* Cd5SSe4 (I-4): PBEsol elastic constant C13 47.82 GPa, elastic constant C33 65.81 GPa, elastic constant C44 23.16 GPa, Poisson's ratio (Hill average) 0.366, longitudinal speed of sound in a polycrystal 3.686 km/s, transverse speed of sound in a polycrystal 1.695 km/s
* Sc₂CuAl (No. 123): PBEsol elastic constant C13 75.01 GPa, elastic constant C33 117.5 GPa, elastic constant C44 73.76 GPa, Drude plasma energy (mean over directions) 3.843 eV, Drude plasma energy (in the basal plane) 3.728 eV, Drude plasma energy (along c) 4.062 eV